## CoAl5 (space group P2/m)
DFT-PBEsol results
mean distance from the Co site to its 12 nearest neighbours: 2.675 Å